Computed values

compound & case & method & Bader effective charge of iridium in the ground state [e] & atoms-in-molecules (AIM) charge on Ir with the core vacancy present and its charge counted [e] \\
\hline
clean Ir(111) & surface Ir atom (bonded to 9 Ir, and to C and Al of the adsorbate; 0.2 Å above the adsorbate-free surface's top heavy atom) beside intact adsorbed AlMeCl2, areal coverage of 0.98 per square nanometer & r2SCAN on r2SCAN+rVV10 geometries & -0.21 & -0.34 \\